DFT results

Ag2GaBO4 [I-4] by r²SCAN -> magnetic moment 0.00 μB per atom
La3SnSi [Cmmm] by r2SCAN+rVV10 -> magnetic moment 0.00 μB per atom